First-principles data

Formula, Symmetry, System, Functional, Remark, Result
Ti on the Al site at the coincidence interface between RuAl(110) and Si-terminated 3C-SiC(111), -, "A = 1.64 nm² per solute, coincidence lattice of 13:20 surface meshes, azimuthal rotation 16.1°, SiC strained by 0.8% and -1.3%", r2SCAN, "this method missed its lab check; an idealized interface, with no sites tried inside the SiC; the host has moments that may be an artifact", "solute-induced change in the work of separation per solute atom in the Rice-Wang model, solute on the RuAl side after fracture (negative = embrittling) -0.01 eV; solute-induced change in the work of separation per unit area, with the solute left on the RuAl fracture surface 0.00 J/m2"
ferroelectric NbLiO3, -, Pd substitutional on Nb (Pd_Nb), DD-RSH-CAM, a further charge may be stable, lowest stable net charge -4 e
NbSi2 (niobium silicide), No. 180, "freestanding [10-10]-oriented nanowire, 0.82 nm in diameter,, 30 atoms/cell, cell formula Nb10Si20", PBEsol on rescaled r2SCAN geometries, this method missed its lab check on elements' work functions, WF 4.20 eV
BBr3 + HN(CH3)2 → BBr2N(CH3)2 + HBr (gas-phase protonolysis), -, -, PBE0-D3(BJ)//ωB97X-D3(BJ), -, Δ_rH(298 K) -78.4 kJ mol⁻¹
Ge(001)-(2×1) with all other surface sites capped by H, -, "reaction F* + H* → HF(g) (recombinative desorption) at facing atoms of two dimer rows (Ge-F and Ge-H), 2.56 nm² surface cell", transition-state theory on rev-vdW-DF2//r2SCAN+rVV10, "r2SCAN+rVV10 missed its lab check on barriers; a state with two lone dangling bonds may have a lower, spin-polarized form", "log k (base 10, s⁻¹), 300 °C -1.5; log k (base 10, s⁻¹), 400 °C 0.7; log k (base 10, s⁻¹), 500 °C 2.4"
pristine aluminum (111) substrate, -, "F atom (bonded to Mo; F-Mo 1.85 Å) of intact adsorbed MoF6, surface concentration Γ = 0.91 nm⁻²", r2SCAN ΔSCF on r2SCAN+rVV10 geometries, "its lab check passed, but had no case like this; at best metastable, as a reacted form is lower", BE(F 1s) relative to the Fermi edge with single-line experimental calibration 683.80 eV
a-SiO2 with 2.1 OSiMe3 nm⁻² and 2.1 OH nm⁻², -, "recoil ejection of Si(OH)2 from the surface, whole Si(OH)2 group kicked along the outward surface normal, 2 Si–O bonds to the surface, group's Si atom 4.83 Å below the topmost atom, 1.45 nm² cell, 0 K", r2SCAN+rVV10 on r2SCAN geometries, not checked against measurements; a learned potential made the glass, frozen-fragment dissociation energy for loss of neutral Si(OH)2 11.20 eV
"hydroxylated monoclinic HfO2(-111), with 2.3 terminal OH and 2.3 bridging OH per nm²", -, "reaction O-H* + Mn(iPr-amd)2 → O-Mn(iPr-amd)* + HiPr-amd (first ligand exchange; iPr-amd = N,N'-diisopropylacetamidinato), 1.31 nm² cell", RPBE//r2SCAN+rVV10, r2SCAN+rVV10 missed its lab check on barriers; a barrierless path may exist, "overall activation energy, largest rise from any state to a later one, with desorption included 1.68 eV"